Q: What does DFT (LDA) give for a 2D sheet of molybdenum disulphide?
A: The E$_{vac}$ − E$_{VBM}$ is 6.0 eV.

Task: estimate the MACE-MPA-0 (machine-learned potential) result for YGaSc4N6 [P2/m] (1 + 1 superlattice).
Answer: bulk modulus K 174 GPa